AuC2N3 [Cmcm] by HSE06+BSE → exciton binding energy (lowest direct state) 0.561 eV, n(589 nm) with excitonic effects 2.345
sodium diselenide [P-1] by G0W0+BSE → exciton binding energy (lowest direct state) 0.656 eV, first bright exciton energy E_X 2.639 eV, n(589 nm) with excitonic effects 2.386
thortveitite (scandium disilicate) [C2/m], at 6 GPa by HSE06+BSE → exciton binding energy (lowest direct state) 1.148 eV, first bright exciton energy E_X 6.025 eV, n(589 nm) with excitonic effects 1.878; vs measured: Sc2Si2O7 (thortveitite, C2/m) at ambient pressure: refractive index = 1.793 (single crystal, at 589 nm, middle principal value)
NaAuF2 [P63/mmc], on the lattice of NaAgF2 by HSE06+BSE → exciton binding energy (lowest direct state) 0.733 eV
cubic BaF2 [Fm-3m], started as fluorite by HSE06+BSE → exciton binding energy (lowest direct state) 1.278 eV, first bright exciton energy E_X 7.564 eV, n(589 nm) with excitonic effects 1.626; vs measured: refractive index = 1.4 (at 10000 nm)
phosphorus trichloride [P-1] by G0W0+BSE → exciton binding energy (lowest direct state) 1.643 eV, first bright exciton energy E_X 4.324 eV, n(589 nm) with excitonic effects 1.829
Hf2ZrSiO8 [I-42m] by HSE06+BSE → exciton binding energy (lowest direct state) 0.802 eV, n(589 nm) with excitonic effects 2.143
double perovskite Ba2ScNbO6, at 16 GPa by HSE06+BSE → exciton binding energy (lowest direct state) 0.489 eV, n(589 nm) with excitonic effects 2.329
LaSeO3F [P-1] by G0W0+BSE (remark: doubtful) → exciton binding energy (lowest direct state) 1.647 eV, first bright exciton energy E_X 5.479 eV, n(589 nm) with excitonic effects 1.718
hexagonal LiO [P63/mmc], +0.8% biaxial strain in the (0001) plane by HSE06+BSE → exciton binding energy (lowest direct state) 2.556 eV, first bright exciton energy E_X 3.581 eV
tetragonal BaO2 [I4/mmm], -1.5% biaxial strain in the (110) plane by G0W0+BSE → exciton binding energy (lowest direct state) 0.609 eV, n(589 nm) with excitonic effects 1.869; vs measured: unstrained BaO2 (I4/mmm): refractive index = 1.85 (at 589 nm, greatest principal value)
sulphur [P3221], +3.6% shear strain between [1-100] and [11-20] by HSE06+BSE → exciton binding energy (lowest direct state) 0.765 eV, first bright exciton energy E_X 2.930 eV, n(589 nm) with excitonic effects 2.615; vs measured: unstrained S (orthorhombic, Fddd): refractive index = 2.04 (at 589 nm, anisotropic crystal)
boron nitride [Fmm2], +6.75% shear strain between [001] and [100] by HSE06+BSE → exciton binding energy (lowest direct state) 0.769 eV, first bright exciton energy E_X 5.033 eV, n(589 nm) with excitonic effects 2.200; vs measured: unstrained BN (hBN, P63/mmc): exciton binding energy = 149 meV, or 0.149 eV (single crystal, optical absorption and cathodoluminescence); unstrained BN (zincblende, F-43m): refractive index = 2.1 (300 K)
CsNaZrF6 [P312] by HSE06+BSE → exciton binding energy (lowest direct state) 4.112 eV, first bright exciton energy E_X 5.980 eV, n(589 nm) with excitonic effects 1.458
strontium hexafluoroplumbate [R-3] by HSE06+BSE → exciton binding energy (lowest direct state) 2.059 eV, first bright exciton energy E_X 3.292 eV, n(589 nm) with excitonic effects 1.733
wurtzite beryllia, +2% biaxial strain in the (10-10) plane by HSE06+BSE → exciton binding energy (lowest direct state) 0.637 eV, first bright exciton energy E_X 8.519 eV, n(589 nm) with excitonic effects 1.796; vs measured: unstrained BeO (P63mc): refractive index = 1.71 (average index); unstrained BeO (wurtzite, P63mc): exciton binding energy = 175 meV